{"formula": "InMnF3", "sg": "Ama2", "case": "(010) facet, 13.5-Å-thick slab", "xc": "r2SCAN", "remark": "not the ground state", "surface energy [J/m2]": 0.17}
{"formula": "YMoN3", "sg": "Pmc2_1", "case": "(010) facet, 11.8-Å-thick slab", "xc": "SevenNet-l3i5 (machine-learned potential)", "surface energy [J/m2]": 0.57}
{"formula": "WMnNi2", "sg": "I4/mmm", "case": "(100) facet, 7.1-Å-thick slab", "xc": "HSE06", "remark": "doubtful: it includes the strain energy of another functional's geometry", "surface energy [J/m2]": 2.08}
{"formula": "Y3Cu2In3", "sg": "P-62m", "case": "(10-10) facet, 12.9-Å-thick slab", "xc": "r2SCAN", "surface energy [J/m2]": 1.40}
{"formula": "Ca4La", "sg": "R-3m", "case": "(11-20) surface, 5.7 Å film", "xc": "vdW-DF-C09", "remark": "doubtful: it includes the strain energy of another functional's geometry", "surface energy [J/m2]": 0.87}
{"formula": "CuGePS", "sg": "R3m", "case": "(11-20) surface, 7.5 Å film", "xc": "SevenNet-l3i5 (machine-learned potential)", "surface energy [J/m2]": 0.48}
{"formula": "CaPtGe", "sg": "P2_1/c", "case": "(001) facet, 3.5-Å-thick slab", "xc": "HSE06", "remark": "doubtful: it includes the strain energy of another functional's geometry", "surface energy [J/m2]": 1.21}
{"formula": "CaHgO2", "sg": "P6_3/mmc", "case": "(11-20) facet, 7.1-Å-thick slab", "xc": "r2SCAN+D3(BJ)-ATM", "surface energy [J/m2]": 0.78}
{"formula": "Cu2InSn", "sg": "Pmmn", "case": "(100) facet, 6.1-Å-thick slab", "xc": "LDA", "remark": "doubtful: it includes the strain energy of another functional's geometry", "surface energy [J/m2]": 1.27}
{"formula": "La2CrAl3", "sg": "P6_3/mmc", "case": "(10-10) facet, 4.9-Å-thick slab", "xc": "MACE-MPA-0 (machine-learned potential)", "surface energy [J/m2]": 0.81}
{"formula": "Ta2AuAl", "sg": "P4mm", "case": "(110) facet, 8.0-Å-thick slab", "xc": "HSEsol", "remark": "doubtful: it includes the strain energy of another functional's geometry", "surface energy [J/m2]": 2.27}
{"formula": "Y3C2", "sg": "R-3m", "case": "(11-20) facet, 7.2-Å-thick slab", "xc": "r2SCAN+SOC", "surface energy [J/m2]": 1.47}
{"formula": "K2NaNbO4", "sg": "I-4", "case": "(100) facet, 5.7-Å-thick slab", "xc": "HSE06", "remark": "doubtful: it includes the strain energy of another functional's geometry", "surface energy [J/m2]": 0.19}
{"formula": "Ta2WMoP4", "sg": "P-6m2", "case": "(11-20) facet, 8.1-Å-thick slab", "xc": "HSE06", "remark": "doubtful: it includes the strain energy of another functional's geometry", "surface energy [J/m2]": 2.71}
{"formula": "yttrium monocarbide", "sg": "C2/m", "case": "(010) facet, 5.2-Å-thick slab", "xc": "HSE06", "remark": "doubtful: it includes the strain energy of another functional's geometry", "surface energy [J/m2]": 1.41}
{"formula": "Zr4CuGa", "sg": "P4/mcc", "case": "(101) surface, 6.1 Å film", "xc": "PBEsol", "surface energy [J/m2]": 1.84}